an N dangling bond (backed by three Ga) with O in place of the N near the interface of Si3N4 on the polar faces of GaN, 1.1 Å into the GaN from interface 2, the N face, (000-1), of GaN against Si3N4
functional: hybrid DFT (HSE06)
remark: one site in one model; a metastable level; the carrier is trapped on other atoms nearby; this method missed its lab check
defect transition level (+1/0) above E_V of GaN: 0.74 eV

an N vacancy near the interface of SiO2 on GaN(1-100), 0.5 Å into the GaN from interface 1
functional: HISS
remark: one site in one model; a metastable level in HSE06; the defect moves or rebonds away from this site; includes a wider rearrangement of the stack; the same calculation in HSE06 missed its lab check
defect transition level (+3/+2) above E_V of GaN: 2.54 eV

C-on-N substitution close to the Al2O3/GaN(0001) heterointerface, 6.1 Å from the Al2O3/N-face GaN(000-1) interface (interface 2), on the GaN side
functional: DFT (r2SCAN)
remark: one site in one model; the same calculation in HSE06 missed its lab check
defect transition level (0/-1) above E_V of GaN: 0.43 eV

interstitial O in the near-interface region of the Al2SiO5/GaN(0001) system, 0.0 Å into the amorphous Al2SiO5 from interface 2, the N face, (000-1), of GaN against Al2SiO5, bonded to 1 Al + 3 Ga at charge +2, bonded to 1 Ga + 2 Si at charge -2
functional: DFT (r2SCAN)
remark: one site in one model; one charge is only metastable; its depth differs with its charge; the same calculation in HSE06 missed its lab check
defect transition level (+1/0) above E_V of GaN: -0.30 eV